DFT results

With DD-PBE0 on HSE06 geometries, we obtain for Mg replacing Ga complexed with Fe replacing Ga (Mg_Ga–Fe_Ga) in β-Ga2O3 (charge +1, spin 3/2, on the Ga site with 6 O at a mean 2.00 Å and the Ga site with 6 O at a mean 2.00 Å, about C1 symmetry, nucleus: Ga with 6 O at 1.92 to 2.12 Å, 3.09 Å from the atom with the most spin) (remark: the ground state is unsure; the isotropic part lacks core polarization) an isotropic hf interaction constant a of ⁶⁹Ga of 8.60 MHz and a ⁶⁹Ga anisotropic hyperfine parameter b (A∥ = a + 2b) of 1.03 MHz.

With rev-vdW-DF2, we obtain for an ordered monolayer of the phosphonic acid C12H24F3O3P (R-PO(OH)2 → RPO3H* + ½ H2, R = 12,12,12-trifluorododecyl) on bare (110)-oriented tantalum surface (coverage 3.26 molecules nm⁻², 1 per surface cell) (remark: this kind of calculation missed its lab check; such changes were mostly too negative) a WF shift vs. uncoated substrate of -1.84 eV.

With r²SCAN, we obtain for interstitial F complexed with Y replacing Zr (F_i–Y_Zr) in monoclinic ZrO2 (lowest formation energy configuration for each q) (remark: not checked against measurements) an Ω_rel for q = -2 with EF at the valence-band maximum of 10.9 Å3, a relaxation volume (charge state -2, electron reservoir at the CBM) of 10.7 Å3, a dΔE_f/dε for (001) in-plane biaxial strain (positive in tension), q = -2, εF = 0 at the VBM of -113 meV/% and a dE^f/dε under [100] uniaxial tension, charge state -2, EF = EV of -80 meV/%.

Calculations on Cu on Ga's site next to Si on Ga's site in zinc-blende GaAs (F-43m) (charge -1, Cs symmetry, local vibrational mode: the 3rd highest of 3) with HSE06 at r2SCAN's lattice yield a harmonic vibrational frequency (64-site supercell, single k-point) of 368 cm^-1.

With HSE, we obtain for a Ge vacancy near the interface of SiO2 on relaxed Si0.25Ge0.75(001) (2.1 Å into the Si0.25Ge0.75 from interface 2, at a site bonded to 2 Ge + 2 Si) (remark: one site in one model; the carrier is trapped on other atoms nearby) a total spin moment in charge state -2 of 0.00 μ_B and a shortest distance between neighbouring atoms across the vacancy, Si-Ge, charge state -2 of 2.48 Å.

Calculations on the band of the symmetric Sn-H stretch of SnH3 bonded to Si (one mode per cell) at the reacting site after the step SnH4(g) → SnH3* + H* (at two bonded surface atoms (bare Si and bare Si)) on otherwise H-covered Si(110) (1.3 nm² cell) with rev-vdW-DF2 (remark: the product may have lower forms) yield a band position (harmonic approximation) of 1814 cm^-1.

Calculations on Na replacing Si (Na_Si) in RhSi (Pnma, No. 62) with RPBE on r2SCAN geometries (remark: not checked against measurements) yield a dissolution energy of Na with elemental bulk Na and Si as reference states of 3.28 eV.

Calculations on the fifth intermediate in the aqueous cleavage of the Si-O bond of Si(NH2)2(OH)-OSiH3 (a cluster model of silicon oxynitride) by water (helped by NH3) (3 further explicit waters, etchant at 1 mol/L, associative path; at this point: adduct) with B3LYP-D4/C-PCM yield a Si-O bond distance (bond to the leaving group) of 1.748 Å.

Calculations on CoCp(CO)2 adsorbed on bare β-Si3N4(0001) (molecular adsorption, coverage 0.67 nm⁻²) with r2SCAN+rVV10 (remark: not checked against measurements; the surface is metastable, as it has a lower form) yield an E_ads (negative for stable adsorption) of -6.39 eV.

Calculations on H loss from adsorbed Rh(CH2CHCH2)(CO)2 to give Rh(CH2CHCH)(CO)2* and H* on the Al/Rh termination of RhAl(110) after preadsorption of 2.0 CH3CH(CH2)CH3/nm² (surface cell area 1.01 nm²) with harmonic transition-state theory on rev-vdW-DF2 (remark: this method missed its lab check on clean surfaces' barriers; the barrier may be too high, as the path starts above the reactants' lowest state; may be too fast, as any rise to the separated fragments isn't counted) yield a log10(sr) at 300 °C, with sr the reactive sticking coefficient without blocking by the layer of 0.0.

With GGA-PBEsol, we obtain for Ca-substituted rocksalt BaO (2 Ca_Ba per 16-f.u. cell) (one quasi-random cell, stress-free, space group Fmm2) (remark: not checked against measurements) a computed band gap of 1.98 eV.

With r²SCAN, we obtain for a Ga atom (bonded to 5 O; 3.47 Å from the defect) at an O vacancy (charge +2; the missing O was bonded to 4 Zn; nearest metals Zn at 2.4 Å, Zn at 2.5 Å, Zn at 2.7 Å, Zn at 2.8 Å and Zn at 3.2 Å) in amorphous ternary oxide containing gallium and zinc in a mole ratio of 1 to 2 (remark: such values missed their lab check; a learned potential made the glass; the sign means little, as η is near 1) a ⁷¹Ga NMR quadrupolar coupling parameter C_Q of 18.4 MHz and a quadrupolar asymmetry parameter ηQ of 0.94.